Q: What does PBE+D3(BJ) give for a Fe_Mo center in WMoS2Se2 in P-6m2 (1 out of 4)?
A: The calculated highest occupied to lowest unoccupied eigenvalue gap is 0.000 eV.

Task: estimate the DFT (PBEsol) result for a W_Sb center in CsSbO3 in Pm-3m (1 out of 8).
Answer: calculated highest occupied to lowest unoccupied eigenvalue gap 0.000 eV

Q: What does DFT (PBE) give for Zn substituting for Co (next to 6 Co, 1 Ge and 6 Si) in Co4GeSi3 in R3 (1 in 16)?
A: The calculated highest occupied to lowest unoccupied eigenvalue gap is 0.000 eV.

Task: estimate the DFT (PBEsol) result for a neutral P vacancy (site 1 of 3) in In6P5As in C222 (24-atom cell).
Answer: calculated highest occupied to lowest unoccupied eigenvalue gap 0.000 eV

Task: estimate the DFT (PBE) result for a neutral Zn_i center in CdZn5O6 in P3m1 (36-atom simulation cell).
Answer: calculated highest occupied to lowest unoccupied eigenvalue gap 0.000 eV

Q: What does DFT (r2SCAN) give for a Sb_W center (next to 6 Se) in WMoSe2Te2 in P3m1 (16.7% Sb doping)?
A: The calculated highest occupied to lowest unoccupied eigenvalue gap is 0.000 eV.

Q: What does HSE03 give for Ti substituting for In (site 2 of 2) in InGa2As3 in R3 (1 in 4)?
A: The calculated highest occupied to lowest unoccupied eigenvalue gap is 0.284 eV, the total spin moment ms of the cell is 0.999 Bohr magnetons and the largest local spin magnetic moment μ_spin is 0.882 Bohr magnetons.

Q: What does DFT (PBEsol) give for a neutral V_Cd center in ordered Cd0.5Zn0.5O in R3m (28-atom simulation cell)?
A: The calculated highest occupied to lowest unoccupied eigenvalue gap is 0.000 eV.

Q: What does DFT (PBEsol) give for a neutral Ge_Si center in ordered Sn0.125Ge0.75Si0.125 in P3m1 (32-atom simulation cell)?
A: The calculated highest occupied to lowest unoccupied eigenvalue gap is 0.000 eV.

Q: What does PBE+D3 give for a Ge_Sb center (site 1 of 2) in Ga3SbAs2 in P3m1 (25% Ge doping)?
A: The calculated highest occupied to lowest unoccupied eigenvalue gap is 0.000 eV.

Task: estimate the PBE0 result for a Na_Sr center in SrInAs in P3m1 (16.7% Na doping) (remark: doubtful: the step to a band edge, which was taken from another method's bands, may not hold here).
Answer: calculated highest occupied to lowest unoccupied eigenvalue gap 0.000 eV

Task: estimate the HSE06@PBE result for S substituting for Br in Cs2PdBr4 in P4/mmm (1 in 16).
Answer: calculated highest occupied to lowest unoccupied eigenvalue gap 1.544 eV, total spin moment ms of the cell 1 Bohr magnetons and largest local spin magnetic moment μ_spin 0.388 Bohr magnetons

Task: estimate the rVV10 result for a neutral Se_Ge center (next to 1 Se and 2 Te) in SnGeSeTe in Pm (32-atom simulation cell).
Answer: calculated highest occupied to lowest unoccupied eigenvalue gap 0.168 eV

Task: estimate the DFT (PBE) result for a neutral Te vacancy (next to 3 Sb) in a sheet of SnScSbTe4 (28-atom cell).
Answer: calculated highest occupied to lowest unoccupied eigenvalue gap 0.000 eV and calculated width of the largest electronic gap close to EF 0.205 eV

Q: What does optB86b-vdW give for P substituting for S (site 1 of 2) in In2SeS in R3m (1 in 8)?
A: The calculated highest occupied to lowest unoccupied eigenvalue gap is 0.000 eV.

Q: What does AM05 give for a neutral V_Si center (next to 3 Si and 1 Sn) in ordered Sn0.125Si0.875 in P-43m (32-atom simulation cell)?
A: The calculated highest occupied to lowest unoccupied eigenvalue gap is 0.000 eV.

Task: estimate the DFT (PBE) result for a P_S center (next to 3 Cd and 1 Hg) in ordered Cd0.5Hg0.5S in R3m (1 out of 14).
Answer: calculated highest occupied to lowest unoccupied eigenvalue gap 0.000 eV

Q: What does DFT-LDA give for a neutral H interstitial in In2GaAs3 in P3m1 (24-atom cell)?
A: The calculated highest occupied to lowest unoccupied eigenvalue gap is 0.000 eV.

Q: What does LDA+U give for a Mn_Li center (site 1 of 2) in β-Li3PO4 in Pmn21 (8.33% Mn doping)?
A: The calculated highest occupied to lowest unoccupied eigenvalue gap is 0.000 eV.

Q: What does GFN1-xTB (tight binding) give for a neutral V_S center (site 2 of 2) in 3R-MoS2 in R3m (biaxially strained by +1.5% in the (0001) plane, cell of 36 atoms)?
A: The calculated highest occupied to lowest unoccupied eigenvalue gap is 0.778 eV.

Task: estimate the HSE06@PBE result for Li2NbBiO6 in R3.
Answer: calculated highest occupied to lowest unoccupied eigenvalue gap 2.786 eV

Q: What does DFT-LDA give for an As_Te center in ordered Cd0.25Hg0.75Te in P-43m (12.5% As doping)?
A: The calculated highest occupied to lowest unoccupied eigenvalue gap is 0.000 eV.

Task: estimate the DFT (PBE) result for a Ge_Al center in AlSb in P3m1 (1 out of 18).
Answer: calculated highest occupied to lowest unoccupied eigenvalue gap 0.000 eV

Q: What does PBE+D3(BJ) give for a neutral Ga_Cu center in Cu2GaInO4 in P-3m1 (32-atom simulation cell)?
A: The calculated highest occupied to lowest unoccupied eigenvalue gap is 0.186 eV.